Simulation summary

zinc-blende GaP (F-43m) / PBEsol / low-frequency dielectric constant 12.7; vs experiment: static permittivity = 11.1 (zincblende, 298 K)
BPSO3 (P1) / PBEsol / low-frequency dielectric constant 6.1
Sn3SiC4 (P-43m) / PBEsol / low-frequency dielectric constant 13.2
RbKCu2O4 (Amm2) / PBEsol (remark: doubtful) / low-frequency dielectric constant 6.7
rubidium hexachlorotellurate (Fm-3m, No. 225) / LDA / low-frequency dielectric constant 8.6
Ba3SrF8 (Pm-3m, No. 221) / PBEsol / low-frequency dielectric constant 8.2
Al3GaO6 (Pm, No. 6) / PBEsol / low-frequency dielectric constant 13.1
stishovite (silicon dioxide) / PBEsol / low-frequency dielectric constant 10.6; vs experiment: SiO2 (amorphous, fused silica): static permittivity = 3.78